DFT results

Be1 Cd2 Te5 Zn2 (Imm2) by hybrid DFT (HSE06) -> calculated smallest direct gap 2.084 eV
H4 Pd1 Sr2 (I4/mmm) by LMBJ -> calculated smallest direct gap 1.562 eV
Al5 As3 In2 Sb4 (R3m) by DFT (LDA) -> calculated smallest direct gap 0.387 eV
O8 Ru3 W1 (Immm) by hybrid DFT (HSE06) (remark: doubtful) -> calculated smallest direct gap 0.883 eV